First-principles data

formula & system & theory & remark & Ga 1s binding energy shift in the initial-state approximation, relative to the Ga mean in the pristine film [eV] & Ga 1s binding energy shift without final-state effects, relative to the same atom in the absence of the defect [eV] \\
\hline
amorphous gallium zinc oxide with an atomic Ga:Zn ratio of 5:1 & Ga atom (bonded to 4 O; 3.59 Å from the defect) at an O vacancy holding one H (charge -1; as H on metal; the missing O was bonded to 3 Ga and 1 Zn; nearest metals Ga at 1.6 Å, Ga at 1.7 Å, Ga at 2.3 Å, Zn at 2.6 Å and Ga at 3.4 Å) & r²SCAN & not checked against measurements; a learned potential made the glass; metals trap two of the electrons; without the cell's charged background, about 0.2 eV higher per unit of positive charge; with the core hole its sign may differ & -0.22 & 0.01 \\
Ga2O3 with an amorphous structure & Ga atom (neighbours O at 1.87, 1.87 and 1.87 Å; H at 1.52 Å; nearest metal Ga at 2.94 Å; 1.52 Å from the defect) at an O vacancy holding one H (charge -1; as H on metal; the missing O was bonded to 3 Ga; nearest metals Ga at 1.6 Å, Ga at 1.9 Å, Ga at 2.1 Å, Ga at 3.2 Å and Ga at 3.4 Å) & r²SCAN & not checked against measurements; a learned potential made the glass; metals trap two of the electrons; without the cell's charged background, about 0.2 eV higher per unit of positive charge; with the core hole its sign may differ & -0.14 & -0.35 \\
amorphous gallium zinc oxide with an atomic Ga:Zn ratio of 2:1 & Ga atom (bonded to 4 O; 3.89 Å from the defect) at interstitial H (charge -1; as a hydroxyl; nearest metals Ga at 2.3 Å, Zn at 2.4 Å, Ga at 2.5 Å, Ga at 2.5 Å and Zn at 2.7 Å) & r²SCAN & not checked against measurements; a learned potential made the glass; metals trap two of the electrons; includes a lasting rearrangement of the glass; without the cell's charged background, about 0.2 eV higher per unit of positive charge; with the core hole its sign may differ & 0.35 & 0.27 \\
amorphous indium gallium oxide with an atomic In:Ga ratio of 2:1 & Ga atom (bonded to 5 O; 2.47 Å from the defect) at an O vacancy (charge +2; the missing O was bonded to 2 In and 2 Ga; nearest metals In at 2.1 Å, Ga at 2.2 Å, In at 2.2 Å, Ga at 2.5 Å and Ga at 3.7 Å) & r²SCAN & not checked against measurements; a learned potential made the glass; without the cell's charged background, about 0.2 eV higher per unit of positive charge; with the core hole its sign may differ & 0.26 & 0.09 \\
amorphous gallium zinc oxide with an atomic Ga:Zn ratio of 1:1 & Ga atom (bonded to 4 O; 2.73 Å from the defect) at interstitial H (charge -1; as H on metal; nearest metals Ga at 1.5 Å, Zn at 2.1 Å, Ga at 2.7 Å, Zn at 2.9 Å and Ga at 3.1 Å) & r²SCAN & not checked against measurements; a learned potential made the glass; usually not the lowest form at this charge; without the cell's charged background, about 0.2 eV higher per unit of positive charge; with the core hole its sign may differ & -0.23 & -0.05 \\
amorphous In-Ga oxide (In:Ga = 1:5) & Ga atom (bonded to 4 O; 3.02 Å from the defect) at an O vacancy (charge 0; the missing O was bonded to 1 In and 2 Ga; nearest metals In at 1.8 Å, Ga at 1.8 Å, Ga at 3.0 Å, Ga at 3.1 Å and Ga at 3.5 Å) & r²SCAN & not checked against measurements; a learned potential made the glass; with the core hole its sign may differ & 0.39 & -0.12 \\